Computed values

r2SCAN+rVV10 gives Ta(NtBu)(NEt2)3 adsorbed on chlorinated rutile TiO2(110), with 2.6 terminal Cl and 2.6 bridging Cl per nm² (associative (non-dissociative) adsorption at 0.44 nm⁻²) (remark: the gap nearly closes, so it's sensitive to the cell and method) a deformation energy of the substrate of 0.15 eV, an adsorbate distortion energy of 0.07 eV, an interaction energy between the deformed adsorbate and the deformed surface of -1.73 eV and an adsorption energy contribution from nonlocal vdW correlation of -0.92 eV.
r2SCAN+rVV10 predicts that MeOH adsorbed on Si(111), with one F on each top Si atom (coverage 0.87 per nm², intact) (remark: an idealized termination) has a deformation energy of the substrate of 0.27 eV, an adsorbate distortion energy of 0.01 eV, an interaction energy between the deformed adsorbate and the deformed surface of -0.67 eV, an adsorption energy contribution from nonlocal vdW correlation of -0.19 eV, an adsorption-induced change in zero-point energy of 0.07 eV and a highest harmonic vibrational frequency of the adsorbate of 3766 cm-1.
r2SCAN+rVV10 predicts that OH on vicinal-silanol-terminated α-quartz SiO$_2$(10-10) (7.6 silanols per nm²) (associative (non-dissociative) adsorption at 0.76 nm⁻²) has a deformation energy of the substrate of 0.16 eV, an adsorbate distortion energy of 0.00 eV, an interaction energy between the deformed adsorbate and the deformed surface of -0.68 eV, an adsorption energy contribution from nonlocal vdW correlation of -0.09 eV, an adsorption-induced change in zero-point energy of 0.09 eV and a highest harmonic vibrational frequency of the adsorbate of 3739 cm-1.
r2SCAN+rVV10 predicts that SiHCl$_3$ adsorbed on the clean β-Si$_3$N$_4$(0001) surface (associative (non-dissociative) adsorption at 0.67 nm⁻²) (remark: the surface is metastable, as it has a lower form; at best metastable, as a reacted form is lower in r2SCAN+rVV10) has a deformation energy of the substrate of 1.26 eV, an adsorbate distortion energy of 3.37 eV, an interaction energy between the deformed adsorbate and the deformed surface of -7.87 eV, an adsorption energy contribution from nonlocal vdW correlation of -0.48 eV, an adsorption-induced change in zero-point energy of 0.04 eV and a highest harmonic vibrational frequency of the adsorbate of 2261 cm-1.
r2SCAN+rVV10 predicts that Zr(NEtMe)4 adsorbed on Ge(100)-(2×1), with one Cl on each dimer atom (associative (non-dissociative) adsorption at 0.39 nm⁻²) (remark: the gap nearly closes, so it's sensitive to the cell and method; at best metastable, as a reacted form is lower in r2SCAN+rVV10) has a deformation energy of the substrate of 0.04 eV, an adsorbate distortion energy of 0.10 eV, an interaction energy between the deformed adsorbate and the deformed surface of -0.86 eV and an adsorption energy contribution from nonlocal vdW correlation of -0.55 eV.
r2SCAN+rVV10 gives SiMe2(NMe2)2 adsorbed on hydroxylated monoclinic HfO2(001), with 7.6 bridging OH per nm² (associative (non-dissociative) adsorption at 0.95 nm⁻²) a deformation energy of the substrate of 0.14 eV, an adsorbate distortion energy of 0.15 eV, an interaction energy between the deformed adsorbate and the deformed surface of -1.34 eV and an adsorption energy contribution from nonlocal vdW correlation of -0.62 eV.
r2SCAN+rVV10 gives O3 adsorbed on bare Au(111) (coverage 0.86 per nm², intact) (remark: the real surface's reconstruction is left out) a deformation energy of the substrate of 0.19 eV, an adsorbate distortion energy of 0.56 eV, an interaction energy between the deformed adsorbate and the deformed surface of -2.12 eV, an adsorption energy contribution from nonlocal vdW correlation of -0.28 eV, an adsorption-induced change in zero-point energy of 0.01 eV and a highest harmonic vibrational frequency of the adsorbate of 908 cm-1.
r2SCAN+rVV10 predicts that BCl$_3$(ads) on diamond(111) with one C–H bond per topmost C atom (associative (non-dissociative) adsorption at 1.14 nm⁻²) has a deformation energy of the substrate of 0.00 eV, an adsorbate distortion energy of 0.00 eV, an interaction energy between the deformed adsorbate and the deformed surface of -0.33 eV, an adsorption energy contribution from nonlocal vdW correlation of -0.26 eV, an adsorption-induced change in zero-point energy of 0.01 eV and a highest harmonic vibrational frequency of the adsorbate of 944 cm-1.
r2SCAN+rVV10 gives trimethyl gallium adsorbed on the bare (110) facet of GaP (associative (non-dissociative) adsorption at 0.80 nm⁻²) (remark: at best metastable, as a reacted form is lower in r2SCAN+rVV10) a deformation energy of the substrate of 0.17 eV, an adsorbate distortion energy of 0.44 eV, an interaction energy between the deformed adsorbate and the deformed surface of -1.73 eV and an adsorption energy contribution from nonlocal vdW correlation of -0.38 eV.
r2SCAN+rVV10 gives OH adsorbed on fluorinated bixbyite Y2O3(111), with 9.3 F per nm² (coverage 0.52 per nm², intact) (remark: a self-trapped state could be lower; the gap nearly closes, so it's sensitive to the cell and method; one of several forms of this termination; a bond of the surface opens) a deformation energy of the substrate of 3.10 eV, an adsorbate distortion energy of 0.01 eV, an interaction energy between the deformed adsorbate and the deformed surface of -4.63 eV, an adsorption energy contribution from nonlocal vdW correlation of -0.10 eV, an adsorption-induced change in zero-point energy of 0.15 eV and a highest harmonic vibrational frequency of the adsorbate of 3597 cm-1.
r2SCAN+rVV10 gives EtSH adsorbed on fluorinated α-Al2O3(1-102), with 8.2 terminal F and 8.2 bridging F per nm² (associative (non-dissociative) adsorption at 0.82 nm⁻²) (remark: the surface is metastable, as it has a lower form; a bond of the surface opens) a deformation energy of the substrate of 1.49 eV, an adsorbate distortion energy of 0.06 eV, an interaction energy between the deformed adsorbate and the deformed surface of -2.35 eV and an adsorption energy contribution from nonlocal vdW correlation of -0.30 eV.
r2SCAN+rVV10 gives SiHMe3 adsorbed on Si0.5Ge0.5(100), with OH on each dimer's Si and H on its Ge, on alternate sides of the row (associative (non-dissociative) adsorption at 0.82 nm⁻²) (remark: one random arrangement of the alloy; at best metastable, as a reacted form is lower in r2SCAN+rVV10) a deformation energy of the substrate of 0.03 eV, an adsorbate distortion energy of 0.01 eV, an interaction energy between the deformed adsorbate and the deformed surface of -0.46 eV and an adsorption energy contribution from nonlocal vdW correlation of -0.23 eV.